Simulation summary

Q: What does r²SCAN+rVV10 give for AgBi2Se3Cl (space group P21/m) (remark: without LO-TO splitting)?
A: The highest-frequency Γ mode without LO–TO splitting is 196 1/cm.

Task: estimate the r2SCAN result for Ba2GeS3F2 (space group Pnma).
Answer: square root of the a-axis mean-square displacement of S at 298 K 0.103 angstrom, square root of the b-axis mean-square displacement of S at 298 K 0.105 angstrom, 298 K rms displacement ⟨u_c²⟩^(1/2) of sulfur atoms 0.118 angstrom, square root of the a-axis mean-square displacement of F at 298 K 0.110 angstrom, square root of the b-axis mean-square displacement of F at 298 K 0.113 angstrom and 298 K rms displacement ⟨u_c²⟩^(1/2) of fluorine atoms 0.115 angstrom

Q: What does r2SCAN give for PtGaTaO6 (space group P42nm) (remark: signs depend on the cell's orientation)?
A: The electrooptic constant r33 is 1.75 pm/V, the electrooptic constant r13 is 0.85 pm/V and the electrooptic constant r51 is 0.66 pm/V.

Q: What does r2SCAN give for the Cl 2p level in AgCl₁₂Pm₇ (space group R3̄, rhombohedral) (reference: BiOCl, in space group 129)?
A: The binding energy with respect to E_F is 199.22 eV, the core-level shift is 3.72 eV, the core-level shift in the initial-state approximation is 3.86 eV and the screening contribution to the core-level shift is -0.14 eV.

Q: What does r²SCAN and r²SCAN+rVV10 give for Al₂MgSe₃Te (space group P1, triclinic)?
A: The refractive index for light polarized at θ = 78° from z and φ = −94° from x is 2.297, the refractive index for light polarized at θ = 78° from z and φ = −2° from x is 2.299 and the refractive index for light polarized at θ = 17° from z and φ = 131° from x is 2.338.

Q: What does r2SCAN give for Ba2(BO3)Br (space group P-3m1)?
A: The minimum B–O interatomic distance is 1.39 angstrom, the minimum Ba–O interatomic distance is 2.58 angstrom and the minimum Ba–Br interatomic distance is 3.34 angstrom.

Task: estimate the r²SCAN and r²SCAN+rVV10 result for MgCdTeSe (space group R3m).
Answer: ordinary refractive index 2.408 and refractive index for polarisation parallel to the c-axis 2.374

Q: What does r2SCAN give for AlCu₂O₄Sc (space group P3̄m1, trigonal) (temperature: 300 K)?
A: The cubic anharmonic force as a percentage of the harmonic force at classical thermal displacements is 17, the four-phonon share of heat-carrying phonon scattering in per cent is 13 and the off-diagonal contribution to lattice thermal conductivity in percent is 2.